First-principles data

Within PBEsol, monoclinic Ge1 N2 O1 Si1 (Cm) (-0.5% biaxial strain parallel to (001)) (remark: doubtful) is found to have a harmonic average of the effective mass of holes over crystal directions of 3.247 m0.
Within PBEsol, rhombohedral ordered K0.5Li0.5NbO3 (R32) (P = 4 GPa) is found to have a harmonic average of the effective mass of holes over crystal directions of 1.838 m0.
Within PBE, orthorhombic ordered W0.25Mo0.75Te2 (Imm2) (remark: doubtful) is found to have a harmonic average of the effective mass of holes over crystal directions of 1.359 m0.
Within LDA, CdInS2Cl (P2/m) is found to have a harmonic average of the effective mass of holes over crystal directions of 0.914 m0.